Calculated properties

* PtLa [P6_3/mmc, hexagonal]: MS-PBEl mean atomic volume 26.2 A^3/atom
* Sc2O2Se [P-3m1, trigonal], -2% uniaxial strain parallel to [0001]: SevenNet-l3i5 (machine-learned potential) mean atomic volume 14.7 A^3/atom